{"formula": "w-AlN", "case": "B_Al-Zr_Al pair, charge-state-specific ground-state geometry", "xc": "hybrid DFT (HSE06)", "remark": "its two charges lie on unlike sites or axes; not checked against measurements", "transition level above the valence band top at a hydrostatic volume change of -1.5% (0/-1) [eV]": 5.136, "transition level above the valence band top at a hydrostatic volume change of +1.5% (0/-1) [eV]": 4.910, "transition level above the valence band top at +2% biaxial strain in the (001) plane (0/-1) [eV]": 4.589, "transition level above the valence band top at -1% strain under uniaxial stress along [100] in the most favourable orientation (0/-1) [eV]": 5.022, "transition level above the valence band top at +1% strain under uniaxial stress along [100] in the most favourable orientation (0/-1) [eV]": 4.933}
{"formula": "diamond (C)", "case": "point defect Hf_C, charge-state-specific ground-state geometry", "xc": "hybrid DFT (HSE06)", "transition level above the valence band top at a hydrostatic volume change of -1.5% (0/-1) [eV]": 5.053, "transition level above the valence band top at a hydrostatic volume change of +1.5% (0/-1) [eV]": 4.990, "transition level above the valence band top at -2% biaxial strain in the (001) plane in the most favourable orientation (0/-1) [eV]": 4.742, "transition level above the valence band top at +2% biaxial strain in the (001) plane in the most favourable orientation (0/-1) [eV]": 4.527, "transition level above the valence band top at -1% strain under uniaxial stress along [110] in the most favourable orientation (0/-1) [eV]": 5.047, "transition level above the valence band top at +1% strain under uniaxial stress along [110] in the most favourable orientation (0/-1) [eV]": 5.019}
{"formula": "wurtzite ZnO", "sg": "P63mc", "case": "Ag on Zn's site next to In on Zn's site, in its lowest form at each charge", "xc": "hybrid DFT (HSE06)", "remark": "its two charges lie on unlike sites or axes; not checked against measurements", "transition level above the valence band top at a hydrostatic volume change of -1.5% (+1/0) [eV]": 0.777, "transition level above the valence band top at a hydrostatic volume change of +1.5% (+1/0) [eV]": 0.773, "transition level above the valence band top at -2% biaxial strain in the (001) plane (+1/0) [eV]": 0.662, "transition level above the valence band top at +2% biaxial strain in the (001) plane (+1/0) [eV]": 0.869, "transition level above the valence band top at -1% strain under uniaxial stress along [100] in the most favourable orientation (+1/0) [eV]": 0.762, "transition level above the valence band top at +1% strain under uniaxial stress along [100] in the most favourable orientation (+1/0) [eV]": 0.802}
{"formula": "rutile GeO₂", "case": "vanadium atom occupying a germanium lattice site, charge-state-specific ground-state geometry", "xc": "hybrid DFT (HSE06)", "remark": "the supercell may bias an open shell's anisotropy; not checked against measurements", "transition level above the valence band top at a hydrostatic volume change of -1.5% (+1/0) [eV]": 0.738, "transition level above the valence band top at a hydrostatic volume change of +1.5% (+1/0) [eV]": 0.751, "transition level above the valence band top at -2% biaxial strain in the (001) plane (+1/0) [eV]": 0.679, "transition level above the valence band top at +2% biaxial strain in the (001) plane (+1/0) [eV]": 0.885, "transition level above the valence band top at -1% strain under uniaxial stress along [100] (+1/0) [eV]": 0.734, "transition level above the valence band top at +1% strain under uniaxial stress along [100] (+1/0) [eV]": 0.760}
{"formula": "beta-N₄Si₃", "case": "C_Si-C_Si pair, charge-state-specific ground-state geometry", "xc": "hybrid DFT (HSE06)", "remark": "the pair may not be bound; its two charges lie on unlike sites or axes; not checked against measurements", "transition level above the valence band top at a hydrostatic volume change of -1.5% (0/-2) [eV]": 3.236, "transition level above the valence band top at a hydrostatic volume change of +1.5% (0/-2) [eV]": 3.187, "transition level above the valence band top at -2% biaxial strain in the (001) plane (0/-2) [eV]": 3.037, "transition level above the valence band top at +2% biaxial strain in the (001) plane (0/-2) [eV]": 3.397, "transition level above the valence band top at -1% strain under uniaxial stress along [100] in the most favourable orientation (0/-2) [eV]": 3.156, "transition level above the valence band top at +1% strain under uniaxial stress along [100] in the most favourable orientation (0/-2) [eV]": 3.223}
{"formula": "zinc-blende GaAs", "sg": "F-43m", "case": "B on Ga's site next to Ga on As's site, in its lowest form at each charge", "xc": "hybrid DFT (HSE06)", "remark": "the spin is unsure", "transition level above the valence band top at a hydrostatic volume change of -1.5% (0/-1) [eV]": 0.531, "transition level above the valence band top at a hydrostatic volume change of +1.5% (0/-1) [eV]": 0.596, "transition level above the valence band top at +2% biaxial strain in the (001) plane in the most favourable orientation (0/-1) [eV]": 0.504, "transition level above the valence band top at -1% strain under uniaxial stress along [110] in the most favourable orientation (0/-1) [eV]": 0.492, "transition level above the valence band top at +1% strain under uniaxial stress along [110] in the most favourable orientation (0/-1) [eV]": 0.542}
{"formula": "baddeleyite (O₂Zr)", "case": "Cl_O-Y_Zr pair, charge-state-specific ground-state geometry", "xc": "hybrid DFT (HSE06)", "remark": "the supercell may bias an open shell's anisotropy; unreliable, as a carrier is only weakly bound; not checked against measurements", "transition level above the valence band top at a hydrostatic volume change of -1.5% (0/-1) [eV]": 5.014, "transition level above the valence band top at a hydrostatic volume change of +1.5% (0/-1) [eV]": 4.943, "transition level above the valence band top at -2% biaxial strain in the (001) plane (0/-1) [eV]": 5.071, "transition level above the valence band top at +2% biaxial strain in the (001) plane (0/-1) [eV]": 4.918, "transition level above the valence band top at -1% strain under uniaxial stress along [100] (0/-1) [eV]": 5.014, "transition level above the valence band top at +1% strain under uniaxial stress along [100] (0/-1) [eV]": 4.926}
{"formula": "beta-Ga₂O₃", "sg": "C2/m", "case": "Li_Ga-Si_Ga pair, charge-state-specific ground-state geometry", "xc": "hybrid DFT (HSE06)", "remark": "the supercell may bias an open shell's anisotropy; its two charges lie on unlike sites or axes; not checked against measurements", "transition level above the valence band top at a hydrostatic volume change of -1.5% (0/-1) [eV]": 1.359, "transition level above the valence band top at a hydrostatic volume change of +1.5% (0/-1) [eV]": 1.315, "transition level above the valence band top at -2% biaxial strain in the (001) plane (0/-1) [eV]": 1.320, "transition level above the valence band top at +2% biaxial strain in the (001) plane (0/-1) [eV]": 1.256, "transition level above the valence band top at -1% strain under uniaxial stress along [100] (0/-1) [eV]": 1.321, "transition level above the valence band top at +1% strain under uniaxial stress along [100] (0/-1) [eV]": 1.352}
{"formula": "4H-CSi", "case": "Ge_Si-O_C pair, charge-state-specific ground-state geometry", "xc": "hybrid DFT (HSE06)", "remark": "its two charges lie on unlike sites or axes; not checked against measurements", "transition level above the valence band top at a hydrostatic volume change of -1.5% (+1/0) [eV]": 2.210, "transition level above the valence band top at a hydrostatic volume change of +1.5% (+1/0) [eV]": 2.148, "transition level above the valence band top at -2% biaxial strain in the (001) plane (+1/0) [eV]": 1.998, "transition level above the valence band top at +2% biaxial strain in the (001) plane (+1/0) [eV]": 2.139, "transition level above the valence band top at -1% strain under uniaxial stress along [100] in the most favourable orientation (+1/0) [eV]": 2.023, "transition level above the valence band top at +1% strain under uniaxial stress along [100] in the most favourable orientation (+1/0) [eV]": 2.117}
{"formula": "monoclinic HfO₂", "sg": "P2₁/c", "case": "Ca_Hf-Ti_Hf pair, charge-state-specific ground-state geometry", "xc": "hybrid DFT (HSE06)", "remark": "the pair may not be bound; the supercell may bias an open shell's anisotropy; its two charges lie on unlike sites or axes; not checked against measurements", "transition level above the valence band top at a hydrostatic volume change of -1.5% (-2/-3) [eV]": 4.464, "transition level above the valence band top at a hydrostatic volume change of +1.5% (-2/-3) [eV]": 4.318, "transition level above the valence band top at -2% biaxial strain in the (001) plane (-2/-3) [eV]": 4.668, "transition level above the valence band top at +2% biaxial strain in the (001) plane (-2/-3) [eV]": 4.145, "transition level above the valence band top at -1% strain under uniaxial stress along [100] (-2/-3) [eV]": 4.438, "transition level above the valence band top at +1% strain under uniaxial stress along [100] (-2/-3) [eV]": 4.323}
{"formula": "CuAu-I ordered In₀.₅Ga₀.₅As", "sg": "P4̄m2", "case": "Te_As-V_In pair, ordered alloy, ground-state structure in each charge state", "xc": "hybrid DFT (HSE06)", "remark": "the spin is unsure; not checked against measurements", "transition level above the valence band top at a hydrostatic volume change of -1.5% (0/-1) [eV]": 0.206, "transition level above the valence band top at a hydrostatic volume change of +1.5% (0/-1) [eV]": 0.262, "transition level above the valence band top at -2% biaxial strain in the (001) plane (0/-1) [eV]": 0.169, "transition level above the valence band top at -1% strain under uniaxial stress along [100] of the tetragonal cell in the most favourable orientation (0/-1) [eV]": 0.150, "transition level above the valence band top at +1% strain under uniaxial stress along [100] of the tetragonal cell in the most favourable orientation (0/-1) [eV]": 0.198}
{"formula": "zinc-blende GaP", "sg": "F-43m", "case": "Te on P's site next to a vacancy of Ga, in its lowest form at each charge", "xc": "hybrid DFT (HSE06)", "remark": "the spin is unsure; not checked against measurements", "transition level above the valence band top at a hydrostatic volume change of -1.5% (0/-1) [eV]": 0.532, "transition level above the valence band top at a hydrostatic volume change of +1.5% (0/-1) [eV]": 0.581, "transition level above the valence band top at +2% biaxial strain in the (001) plane in the most favourable orientation (0/-1) [eV]": 0.500, "transition level above the valence band top at -1% strain under uniaxial stress along [110] in the most favourable orientation (0/-1) [eV]": 0.472, "transition level above the valence band top at +1% strain under uniaxial stress along [110] in the most favourable orientation (0/-1) [eV]": 0.527}
{"formula": "alpha-Al₂O₃", "sg": "R3̄c", "case": "F_O-La_Al pair, charge-state-specific ground-state geometry", "xc": "hybrid DFT (HSE06)", "remark": "its two charges lie on unlike sites or axes; not checked against measurements", "transition level above the valence band top at a hydrostatic volume change of -1.5% (+1/-1) [eV]": 7.004, "transition level above the valence band top at a hydrostatic volume change of +1.5% (+1/-1) [eV]": 6.939, "transition level above the valence band top at +2% biaxial strain in the (001) plane (+1/-1) [eV]": 6.626, "transition level above the valence band top at -1% strain under uniaxial stress along [100] in the most favourable orientation (+1/-1) [eV]": 6.978, "transition level above the valence band top at +1% strain under uniaxial stress along [100] in the most favourable orientation (+1/-1) [eV]": 6.916}
{"formula": "diamond cubic Si", "sg": "Fd-3m", "case": "Au on Si's site next to interstitial Fe, in its lowest form at each charge", "xc": "hybrid DFT (HSE06)", "remark": "the spin is unsure", "transition level above the valence band top at a hydrostatic volume change of -1.5% (0/-1) [eV]": 0.814, "transition level above the valence band top at a hydrostatic volume change of +1.5% (0/-1) [eV]": 0.797, "transition level above the valence band top at -2% biaxial strain in the (001) plane in the most favourable orientation (0/-1) [eV]": 0.817, "transition level above the valence band top at +2% biaxial strain in the (001) plane in the most favourable orientation (0/-1) [eV]": 0.779, "transition level above the valence band top at -1% strain under uniaxial stress along [110] in the most favourable orientation (0/-1) [eV]": 0.773, "transition level above the valence band top at +1% strain under uniaxial stress along [110] in the most favourable orientation (0/-1) [eV]": 0.810}
{"formula": "zircon-type O₄SiZr", "case": "P_Si-V_O pair, charge-state-specific ground-state geometry", "xc": "hybrid DFT (HSE06)", "remark": "the supercell may bias an open shell's anisotropy; not checked against measurements", "transition level above the valence band top at a hydrostatic volume change of -1.5% (+1/0) [eV]": 5.513, "transition level above the valence band top at a hydrostatic volume change of +1.5% (+1/0) [eV]": 5.384, "transition level above the valence band top at -2% biaxial strain in the (001) plane (+1/0) [eV]": 5.461, "transition level above the valence band top at +2% biaxial strain in the (001) plane (+1/0) [eV]": 5.423, "transition level above the valence band top at -1% strain under uniaxial stress along [100] in the most favourable orientation (+1/0) [eV]": 5.452, "transition level above the valence band top at +1% strain under uniaxial stress along [100] in the most favourable orientation (+1/0) [eV]": 5.460}
{"formula": "zinc-blende ZnSe", "sg": "F-43m", "case": "Pb on Zn's site, in its lowest form at each charge", "xc": "hybrid DFT (HSE06)", "remark": "not checked against measurements", "transition level above the valence band top at a hydrostatic volume change of -1.5% (+2/+1) [eV]": 0.422, "transition level above the valence band top at a hydrostatic volume change of +1.5% (+2/+1) [eV]": 0.426, "transition level above the valence band top at -2% biaxial strain in the (001) plane (+2/+1) [eV]": 0.361, "transition level above the valence band top at +2% biaxial strain in the (001) plane (+2/+1) [eV]": 0.327, "transition level above the valence band top at -1% strain under uniaxial stress along [110] (+2/+1) [eV]": 0.377, "transition level above the valence band top at +1% strain under uniaxial stress along [110] (+2/+1) [eV]": 0.397}